derived from HSE06, and from the study of a defect (r2SCAN, against HSE06's band edges) predicts that the point defect H_i in Ca3Al3Ge2TaO14 (space group P321) has a formation energy of H⁺ at hydrogen's donor level of 1.78 eV.
derived from HSE06, and from the study of a defect (r2SCAN, against HSE06's band edges) gives the point defect H_i in BaSi3O7 (space group Ama2) a formation energy of H⁺ at hydrogen's donor level of 1.99 eV.
derived from HSE06, and from the study of a defect (r2SCAN, against HSE06's band edges, with one trapped carrier's self-interaction removed), and from the study of a defect (r2SCAN, against HSE06's band edges) predicts that the point defect H_i in Zn2TiO4 (dizinc titanate) (space group Imma) has a formation energy of H⁺ at hydrogen's donor level of 1.71 eV.
derived from HSE06, and from a hydrogen-like model (on r2SCAN's band mass), and from the study of a defect (r2SCAN, against HSE06's band edges) gives the point defect H_i in NaInO2 (sodium indate) (space group R-3m) a formation energy of H⁺ at hydrogen's donor level of 2.05 eV.